Simulation summary

Compound	Symmetry	System	Theory	Remark	Magnetic moment [μB/atom]
FeAsO₄	#31	(100) face, t_film = 11.6 Å	HSE06	not the ground state	0.8
Al₅Co₂Ta	#139	(100) face, t_film = 9.7 Å	PBEsol	-	0.1
Fe₄ScAs₂	#136	(100) face, t_film = 10.4 Å	LDA	-	1.0
Ni₃Co	#44	(100) face, t_film = 4.9 Å	LDA	-	1.0
Cu₂Ni₃Co	#156	(11-20) face, t_film = 3.7 Å	PBEsol	-	0.6
Fe₂GeSi	#123	(110) face, t_film = 5.9 Å	PBEsol	-	0.3
GaCo₂Ir	#216	(110) face, t_film = 4.1 Å	r2SCAN	-	1.1
VTiO₄	#51	(110) face, t_film = 5.3 Å	r2SCAN	-	0.2